Calculated properties

Within r²SCAN, Mg2ZnN2 (magnesium zinc nitride) in P3m1 is found to have a B0 of 94 GPa.

Au3TaTe4 (gold tantalum telluride) in P-43m was studied in r²SCAN+rVV10, where its atomic volume equals 30.0 Å3/atom.

MgRuB4 (magnesium ruthenium boride) in Pbam (double counting: fixed, kelvin: 600) was studied in r²SCAN+DMFT at 600 K with a fixed double counting, where its magnetic-ion character at the poorer band edge in DMFT, set to 0 if gapless or if a wide band determines the gap equals 0.00 %.

Cu3V2O8 in P21/c was studied in Boltzmann equation in r²SCAN+U, where its κC/(κP + κC) at room temperature (r2SCAN+U phonon BTE) equals 8.50 % and its r2SCAN+U average phonon linewidth-to-frequency ratio at room temperature equals 2.1 %.

Within r²SCAN, TiGe2O6 in C2/c is found to have a B0 of 95 GPa.

AlN in F-43m (temperature: 300) was studied in r²SCAN, where its highest principal lattice thermal conductivity (LTC) at room temperature from an r2SCAN phonon BTE calculation equals 312.63 W/(m·K), its κL (avg., isotopically pure, 300 K, r2SCAN-BTE) equals 312.96 W/(m·K), its Γ_4ph/Γ_total of heat-carrying phonons at room temperature (r2SCAN, BTE) equals 2.0 %, its Λ50 at room temperature (phonon BTE, r2SCAN) equals 170.2 nm, its lattice contribution to the thermal conductivity along a at room temperature (Boltzmann transport, r2SCAN functional) equals 312.63 W/(m·K) and its component of the lattice thermal conductivity tensor along b at room temperature (DFT-r2SCAN, BTE) equals 312.63 W/(m·K). Experiment gives AlN (P63mc) a thermal conductivity of 250 W/(m K) (ceramic).

the Hf-Zr-Cu compound HfZrCu2 in P1 was studied in r²SCAN, where its formation enthalpy equals -0.15 eV atom⁻¹.

the Ag-Hg-Zn compound AgHgZn in I4mm was studied in r²SCAN+rVV10, where its majority-minus-minority spin polarisation of the current equals 0.00 %, its vF (rms) equals 14.11 10⁵ m/s, its minimum plasma frequency over all directions equals 6.98 eV, its bulk resistivity times mean free path, ρ0λ equals 10.9 10⁻¹⁶ Ω m², its product of bulk resistivity and mean free path along the most favourable axis equals 9.8 10⁻¹⁶ Ω m² and its resistivity–mean free path product along the least favorable axis equals 14.1 10⁻¹⁶ Ω m².